DFT results

- monoclinic HfO2(-111), starting from the bare surface, with 2 Br put in place of O at 5.3 per nm², recoil ejection of HfBr2 from the surface, kick along the outward normal to the group HfBr2 as a whole, which has 3 Hf-Br and 1 Hf-O bonds to the surface and whose Hf lies 2.07 Å below the highest atom, 1.31 nm² cell at 0 K, one trajectory after a recoil of 12.2 eV: r2SCAN molecular dynamics (remark: may be off, as the trajectory didn't conserve energy well) angle of its flight from the normal (as the HfBr3O comes clear) 7 degrees, kinetic energy of its lateral motion (as the HfBr3O comes clear) 0.04 eV, kinetic energy of its rotation and vibration (as the HfBr3O comes clear) 2.74 eV, kinetic energy of the slab (as the HfBr3O comes clear) 1.10 eV, largest displacement in the slab (as the HfBr3O comes clear) 1.87 Å